{"formula": "YNiO3", "sg": "Pnma", "case": "(100) surface, 11.0 Å film", "xc": "r2SCAN+rVV10", "E_surf [J/m2]": 1.77}
{"formula": "(010)-oriented RuSbAs surface", "sg": "P21/c", "case": "thickness t = 12.8 Å", "xc": "DFT (PBEsol)", "E_surf [J/m2]": 1.42}
{"formula": "CaNi2SiAs", "sg": "I4mm", "case": "(100) surface, 4.0 Å film", "xc": "PET-OMat-S (machine-learned potential)", "E_surf [J/m2]": 1.04}
{"formula": "(010)-oriented Mg2TaN3 surface", "sg": "C2/m", "case": "thickness t = 13.9 Å", "xc": "HISS+SOC", "remark": "doubtful: it includes the strain energy of another functional's geometry", "E_surf [J/m2]": 3.55}
{"formula": "(10-10)-oriented KRhTe2 surface", "sg": "P-3m1", "case": "thickness t = 14.1 Å", "xc": "TM", "remark": "doubtful: it includes the strain energy of another functional's geometry", "E_surf [J/m2]": 0.53}
{"formula": "PtAg3", "sg": "I4/mmm", "case": "(100) surface, 4.0 Å film", "xc": "HSE06 hybrid DFT", "remark": "doubtful: it includes the strain energy of another functional's geometry", "E_surf [J/m2]": 1.06}
{"formula": "NiCu3Al6", "sg": "P3m1", "case": "(11-20) surface, 8.2 Å film", "xc": "DFT (PBEsol)", "E_surf [J/m2]": 1.31}
{"formula": "HfZr2Ag", "sg": "P4/mmm", "case": "(110) surface, 11.1 Å film", "xc": "vdW-DF-cx", "remark": "doubtful: it includes the strain energy of another functional's geometry", "E_surf [J/m2]": 1.97}
{"formula": "(010)-oriented Hg2Zn3Se4Te surface", "sg": "Imm2", "case": "thickness t = 8.4 Å", "xc": "r2SCAN meta-GGA", "E_surf [J/m2]": 0.27}
{"formula": "(100)-oriented Li2TlAsS4 surface", "sg": "I-42m", "case": "thickness t = 13.2 Å", "xc": "HSE12+SOC", "remark": "doubtful: it includes the strain energy of another functional's geometry", "E_surf [J/m2]": 0.23}
{"formula": "(100)-oriented LaRuGe surface", "sg": "P4/nmm", "case": "thickness t = 8.6 Å", "xc": "HISS", "remark": "doubtful: it includes the strain energy of another functional's geometry", "E_surf [J/m2]": 1.28}
{"formula": "(11-20)-oriented RbCrSe2 surface", "sg": "P-3m1", "case": "thickness t = 3.8 Å", "xc": "mBEEF", "remark": "doubtful: it includes the strain energy of another functional's geometry", "E_surf [J/m2]": 0.31}
{"formula": "(110)-oriented CaBiO2I surface", "sg": "Cmcm", "case": "thickness t = 5.2 Å", "xc": "DFT-LDA", "remark": "doubtful: it includes the strain energy of another functional's geometry", "E_surf [J/m2]": 0.82}
{"formula": "(010)-oriented In4AlAs3Sb2 surface", "sg": "Cm", "case": "thickness t = 6.5 Å", "xc": "HSE06 hybrid DFT", "remark": "doubtful: it includes the strain energy of another functional's geometry", "E_surf [J/m2]": 0.53}
{"formula": "(010)-oriented Rb2NaMnO4 surface", "sg": "P21/m", "case": "thickness t = 5.9 Å", "xc": "r2SCAN+rVV10", "remark": "doubtful: it includes the strain energy of another functional's geometry", "E_surf [J/m2]": 0.44}
{"formula": "La3Zn2", "sg": "I4/mmm", "case": "(101) surface, 7.3 Å film", "xc": "DFT (PBEsol)", "E_surf [J/m2]": 1.06}